DFT (PBEsol) predicts that monoclinic Ta2LuLaO8 in P2, no. 3 has an average distance from Lu to its 8 nearest neighbors of 2.371 Å and an average distance from La to its 8 nearest neighbors of 2.458 Å. DFT (PBEsol) predicts that orthorhombic Zr2LuLaO7 in Imma, no. 74 has an average distance from Lu to its 8 nearest neighbors of 2.434 Å.